* TiCu3Al2 (P6_3/mmc, No. 194): PBEsol elastic tensor component C33 234.0 GPa, elastic tensor component C44 56.86 GPa, Poisson's ratio from the Hill-averaged bulk and shear moduli 0.298, aggregate compressional wave velocity V_P 6.095 km/s, transverse sound velocity v_t of the polycrystalline aggregate 3.272 km/s, Debye temperature (elastic) 458.5 K
* Ca3La4 (I4/mmm): PBEsol elastic tensor component C33 33.36 GPa, elastic tensor component C44 18.97 GPa, Poisson's ratio from the Hill-averaged bulk and shear moduli 0.267, aggregate compressional wave velocity V_P 3.010 km/s, transverse sound velocity v_t of the polycrystalline aggregate 1.697 km/s, Debye temperature (elastic) 168.8 K
* Na2ZnSnS4 (I-42m): PBEsol elastic tensor component C33 69.58 GPa, elastic tensor component C44 2.77 GPa, largest normal-mode wavenumber at the simulation cell's Brillouin-zone center 337.7 cm^-1, Poisson's ratio from the Hill-averaged bulk and shear moduli 0.408
* Ta6TiC7 (R-3m, No. 166): PBEsol elastic tensor component C33 580.8 GPa, elastic tensor component C44 263.9 GPa, Poisson's ratio from the Hill-averaged bulk and shear moduli 0.218
* InSbTe2 (R3m, No. 160): r2SCAN elastic tensor component C33 26.49 GPa, elastic tensor component C44 9.84 GPa, Poisson's ratio from the Hill-averaged bulk and shear moduli 0.274, aggregate compressional wave velocity V_P 2.507 km/s, transverse sound velocity v_t of the polycrystalline aggregate 1.398 km/s, Debye temperature (elastic) 143.1 K
* Hf4AuZnC2 (P-6m2, No. 187): PBEsol elastic tensor component C33 252.6 GPa, elastic tensor component C44 59.39 GPa, Poisson's ratio from the Hill-averaged bulk and shear moduli 0.281, aggregate compressional wave velocity V_P 4.393 km/s, transverse sound velocity v_t of the polycrystalline aggregate 2.425 km/s, Debye temperature (elastic) 319.4 K
* SrMg4AgZn2 (R-3m, No. 166): PBEsol elastic tensor component C33 42.30 GPa, elastic tensor component C44 18.82 GPa, Poisson's ratio from the Hill-averaged bulk and shear moduli 0.279
* Pt3Cu2 (P-3m1, No. 164): PBEsol elastic tensor component C33 358.6 GPa, elastic tensor component C44 45.31 GPa, Poisson's ratio from the Hill-averaged bulk and shear moduli 0.352, aggregate compressional wave velocity V_P 4.478 km/s, transverse sound velocity v_t of the polycrystalline aggregate 2.138 km/s, Debye temperature (elastic) 298.7 K
* WTiO4 (I41md): PBEsol elastic tensor component C33 355.0 GPa, elastic tensor component C44 106.7 GPa, Poisson's ratio from the Hill-averaged bulk and shear moduli 0.320, aggregate compressional wave velocity V_P 7.164 km/s, transverse sound velocity v_t of the polycrystalline aggregate 3.686 km/s, Debye temperature (elastic) 556.2 K
* Ba2LaAg6 (P6/mmm, No. 191): PBEsol elastic tensor component C33 42.93 GPa, elastic tensor component C44 19.03 GPa, Poisson's ratio from the Hill-averaged bulk and shear moduli 0.335, aggregate compressional wave velocity V_P 3.020 km/s, transverse sound velocity v_t of the polycrystalline aggregate 1.504 km/s, Debye temperature (elastic) 168.8 K
* Ir4Rh5Ni (P4/mmm): PBEsol elastic tensor component C33 472.6 GPa, elastic tensor component C44 229.6 GPa, largest atomic spin magnetic moment 0.000 Bohr magnetons, Poisson's ratio from the Hill-averaged bulk and shear moduli 0.255, aggregate compressional wave velocity V_P 5.876 km/s, transverse sound velocity v_t of the polycrystalline aggregate 3.369 km/s
* Rh4PdAl5 (P4/mmm, No. 123): PBEsol elastic tensor component C33 265.2 GPa, elastic tensor component C44 112.6 GPa, Poisson's ratio from the Hill-averaged bulk and shear moduli 0.296, aggregate compressional wave velocity V_P 6.362 km/s, transverse sound velocity v_t of the polycrystalline aggregate 3.424 km/s, Debye temperature (elastic) 479.9 K